Calculated properties

ordered Hf$_{0.5}$Zr$_{0.5}$O$_2$ in Pc, no. 7, rhodium-on-hafnium substitution, spin-polarized, total moment 0 μB at charge state -3 and 1 μB at charge state -4, not the lowest-energy structure but a metastable one at charge state -3 by DFT (r2SCAN) (remark: it has rearranged away from the named sites; one charge is never the lowest (negative U); from an extrapolated curve; such barriers missed their lab check, and real ones can be far lower) => ΔE$_b$ for e⁻ capture (Marcus), initial charge state -3 0.09 eV
β-Ga$_2$O$_3$, selenium-on-oxygen substitution, O site surrounded by 3 Ga atoms averaging 1.91 Å away, m$_{tot}$(q = +4) = 0 μB, m$_{tot}$(q = +3) = 1 μB, q = +4 not in its ground-state configuration by DD-r2SCAN (remark: it has rearranged away from the named sites; a lower electronic state was found; one charge is never the lowest (negative U); an unsure charge correction; the carrier changes its orbital on the way; such barriers missed their lab check, and real ones can be far lower) => ΔE$_b$ for e⁻ capture (Marcus), initial charge state +4 0.10 eV
wurtzite GaN in P63mc, Fe on Ga's site next to interstitial H, net spin 5 μB at charge +1 and 4 μB at charge 0, in a metastable form at charge 0 by hybrid DFT (HSE06) (remark: a lower electronic state was found; such barriers missed their lab check, and real ones can be far lower) => ΔE$_b$ for e⁻ capture (Marcus), initial charge state +1 0.22 eV, classical thermal barrier for hole capture from the 1D configuration-coordinate model, starting charge state 0 0.45 eV, Marcus barrier for hole capture in charge state 0 0.14 eV
Si, pair made of sulfur on a lattice site and sulfur on a lattice site, total magnetic moment 0 μB for q = +2 and 1 μB for q = +1 by DD-r2SCAN (remark: such barriers missed their lab check, and real ones can be far lower) => ΔE$_b$ for e⁻ capture (Marcus), initial charge state +2 1.78 eV